DFT results

Compound	Case	Theory	Remark	Electric quadrupole interaction constant C_Q(⁶⁷Zn) [MHz]	Electric field gradient asymmetry parameter
amorphous GaZnO_x (Ga/Zn = 1/5)	Zn atom (bonded to 5 O; 3.41 Å from the defect) at an O vacancy holding two H (charge +2; as one H on metal and a hydroxyl; the missing O was bonded to 1 Ga and 3 Zn; nearest metals Ga at 1.7 Å, Zn at 2.1 Å, Zn at 2.1 Å, Zn at 2.3 Å and Zn at 3.4 Å)	r2SCAN meta-GGA	such values missed their lab check; a learned potential made the glass	-11.9	0.77